First-principles data

crystal	space group	system	functional	remark	result
(001) orthorhombic Ti<sub>3</sub>Sn surface	-	7.0 Å thick film	r²SCAN+rVV10	-	density of states N(E) averaged over approximately E<sub>F</sub> ± 0.2 eV 1.611 states/eV per atom
(11-20) WC-type NbN surface	P-6m2	4.4 Å thick film	GGA-PBEsol	-	density of states N(E) averaged over approximately E<sub>F</sub> ± 0.2 eV 0.817 states/eV per atom
Fe2PtNi9	P-3m1	(0001) surface, 6.2 Å film	r2SCAN meta-GGA	-	density of states N(E) averaged over approximately E<sub>F</sub> ± 0.2 eV 0.717 states/eV per atom; highest spin magnetic moment among all atomic sites 3.327 Bohr magnetons
ordered TiCl<sub>1.5</sub>Br<sub>1.5</sub>	R3	atomically thin sheet, 2L	r²SCAN+D3(BJ)-ATM	doubtful: the run may have ended in a false, metastable or unconverged electronic or spin state	density of states N(E) averaged over approximately E<sub>F</sub> ± 0.2 eV 0.750 states/eV per atom; spin polarization around the Fermi energy 100 %